Crystal; Space group; Theory; Remark; Energy of mixing from SrBaZr2O6 and CaBaZr2O6 in the P4/mmm structure [meV/atom]
SrCaBa2Zr4O12; I4/mmm; revPBE; doubtful: it includes the strain energy of another functional's geometry; 0.367